First-principles data

crystal & symmetry & method & result \\
\hline
MgCdCo2F8 & Cmmm & r2SCAN+U & calculated direct band gap 3.62 eV \\
MnAg3O4 & C2/c & HSE06 & calculated direct band gap 1.59 eV \\
Zn2CdTe3 & Cc & HSE06 & calculated direct band gap 2.01 eV; calculated E_g^SOC 1.71 eV; calculated direct gap E_g,dir with spin-orbit coupling included 1.71 eV \\
RuTlBrCl6 & P1 & HSE06 & calculated direct band gap 1.69 eV \\
PbZr(PO4)2 & C2/m & HSE06 & calculated direct band gap 5.88 eV; calculated E_g^SOC 5.29 eV; calculated direct gap E_g,dir with spin-orbit coupling included 5.35 eV \\
NpYBr6 & C2 & HSE06 & calculated direct band gap 3.40 eV \\
Sc2AgKBr8 & P2/m & HSE06 & calculated direct band gap 3.30 eV; calculated E_g^SOC 3.15 eV \\
GaSrF5 & I4/m & HSE06 & calculated direct band gap 8.35 eV; calculated E_g^SOC 8.30 eV \\